Calculated properties

| crystal | symmetry | system | theory | remark | formation energy [eV] |
|---|---|---|---|---|---|
| D03-type V3Al | - | neutral vanadium vacancy (Vac_V) (next to 8 V), V-rich environment, 32 atoms per supercell | MACE-MPA-0 (machine-learned potential) | - | 1.88 |
| Ca5Ga2Al | #69 | neutral Ca vacancy (V_Ca) (8-fold site), 32-atom cell, chemical potentials of the pure elements | r2SCAN-L | doubtful: it includes the strain energy of another functional's geometry | 2.05 |